ωB97M-V/SMD//B3LYP-D4 predicts that the second transition state in the aqueous cleavage of the In-Sb bond of In(OH)2(H2O)-SbH2 (a cluster model of InSb) by acid hydrolysis with H3O⁺ (3 further explicit waters, etchant at 1 mol/L, hydrolysis; at this point: In-Sb breaks) has a In-Sb Wiberg bond order (bond to the leaving group) of 0.15.